First-principles data

AgRb2S6U2 (No. 12) was studied in r2SCAN+rVV10, where its J_s equals 0.11 T.
CsK2CeF6 (R3) was studied in r2SCAN+U, where its J_s equals 0.052 T.